First-principles data

Within HSE06, C15H15BF4N2 (P2_1, No. 4) is found to have a computed smallest direct gap of 3.88 eV and a computed Eg^SOC of 3.70 eV.

Within r2SCAN, Sr2InGaO5 (Cmc2_1, No. 36) is found to have a computed smallest direct gap of 3.11 eV.

Cs2K2ZnSb2 (R-3m, No. 166) was studied in HSE06, where its computed smallest direct gap equals 1.51 eV, its computed Eg^SOC equals 1.33 eV and its computed spin-orbit-corrected direct band-gap energy equals 1.33 eV.

Within HSE06, MgZn2Ti3O8 (C2/m, No. 12) is found to have a computed smallest direct gap of 1.76 eV.